DFT results

In<sub>3</sub>Ga<sub>2</sub>As<sub>2</sub>Sb<sub>3</sub> in Cm, No. 8, +1.5% uniaxial strain along [100]
functional: PBEsol
lattice constant a: 14.75 Å
lattice constant b: 4.357 Å
lattice constant c: 10.71 Å
density: 5.592 g/cm³
mean distance to the nearest neighbour: 2.601 Å
shortest distance from As to its first shell of neighbours: 2.481 Å

CuPt-ordered Ga<sub>2</sub>PAs in R3m, No. 160
functional: PBE
lattice constant a: 3.977 Å
lattice constant c: 19.50 Å
density: 4.577 g/cm³
mean distance to the nearest neighbour: 2.411 Å